Simulation summary

Task: estimate the PET-OMAD-S (machine-learned potential) result for Au4HfMg3 in P4/mmm.
Answer: wavenumber of the lowest-lying optical phonon at the Brillouin zone centre (negative if imaginary) 45.55 cm-1

Q: What does mBEEF give for AlIn3Sc4N8 in R3m?
A: The calculated max. energy gap near E_F is 1.587 eV and the calculated E_LUMO − E_HOMO is 1.587 eV.

Q: What does DFT-r2SCAN give for a (100)-oriented CdCs2AsH surface in P2_1/m (14.5 Å thin film)?
A: The surface energy γ is 0.10 J m-2.

Task: estimate the DFT (LDA) result for Ge substituting for In in CuAu-ordered CuInS2 in P-4m2 (1 in 8).
Answer: calculated E_LUMO − E_HOMO 0.000 eV

Q: What does DFT-r2SCAN give for AgBaO2 in P4/mmm?
A: The length of lattice vector a is 4.274 Å.

Task: estimate the DFT-PBEsol result for a (11-20)-oriented RhLa2As2 surface in P6_3/mmc (8.5 Å thin film).
Answer: workfunction 3.65 eV

Q: What does HSE06+D3 give for Zr2Sn2S7Se in Pm?
A: The calculated E_gap is 0.92 eV.

Task: estimate the DFT-PBEsol result for a neutral O vacancy defect (site 4 of 9) in US2O9 in P-1 (simulation box of 24 atoms).
Answer: calculated max. energy gap near E_F 2.269 eV and calculated E_LUMO − E_HOMO 2.269 eV